Calculated properties

* Cu2GeHgSe2Te2 (#42), -1.6% (010) biaxial strain: hybrid DFT (HSE06) strain energy 4.223 meV per atom, mean in-plane stress (negative in compression) -1.639 GPa
* Mo6NbTa2 (#162): DFT (r2SCAN) density of electronic states g(E) within roughly 0.2 eV on either side of the Fermi level 0.469 states/eV per atom
* FeMnNi5Pt (#123): hybrid DFT (HSE06) density of electronic states g(E) within roughly 0.2 eV on either side of the Fermi level 0.395 states/eV per atom, spin polarization P close to the Fermi level -42.56 %, maximum local spin moment 4.122 μ_B
* In4NP2As (Amm2): DFT (PBEsol) K0 70 GPa
* Ag2ScGaSSe3 (P1): HISS K0 56 GPa
* Co4HfPt (#216): DFT (PBEsol) calculated VBM–CBM gap 0.00 eV
* Ba2O6RuSr (#87), (001) in-plane biaxial strain of -1.5%, no out-of-plane cell relaxation: DFT (PBEsol) (remark: not the ground state) density of electronic states g(E) within roughly 0.2 eV on either side of the Fermi level 0.521 states/eV per atom, spin polarization P close to the Fermi level 88.14 %, maximum local spin moment 1.036 μ_B, strain energy 5.302 meV per atom, mean in-plane stress (negative in compression) -3.957 GPa
* CaNiP2Pd (#119), uniaxial strain ∥ [001]: +2.4%: DFT (r2SCAN) unit-cell parameter a 3.993 Å, cell parameter along the c axis 9.760 Å, calculated density 5.700 g/cm³, average nearest-neighbor distance 2.466 Å, distance from phosphorus to the closest atom in its first coordination shell 2.257 Å, d_max from P to its first coordination shell 2.389 Å
* Pd5Zn (#65): PET-OMat-S (machine-learned potential) E_f -0.24 eV/atom
* Ge3N8Zr3 (#166): PET-MAD-S 1.6 (machine-learned potential) average volume per atom 11.8 Å³ per atom
* AsGa2In2P3 (#160): GFN1-xTB (tight binding) lowest q = 0 optical phonon frequency ν_opt (minus sign if imaginary) 23.67 1/cm
* 2H-WS2 (P63/mmc), at 3 GPa: r2SCAN+D3(BJ) unit-cell parameter a 3.146 Å, cell parameter along the c axis 11.97 Å, calculated density 8.030 g/cm³, average nearest-neighbor distance 2.396 Å, distance from sulfur to the closest atom in its first coordination shell 2.396 Å, d_max from S to its first coordination shell 2.396 Å [observed: WS2 (2H, P63/mmc) at ambient pressure: density 7.732 g/cm³ (calculated from X-ray cell); WS2 (hexagonal P63/mmc) at ambient pressure: a = 3.164, c = 12.35 Å]